Task: estimate the PBE result for Hg$_{2}$Zn$_{6}$S$_{7}$Se (space group P3m1, #156) ((11-20) in-plane biaxial strain of +1%).
Answer: hole eff. mass (directional harmonic avg.) 0.475 mₑ, strain energy E$_{s}$ 1.255 meV atom⁻¹ and mean in-plane stress σ$_{∥}$ (positive = tensile) 1.097 GPa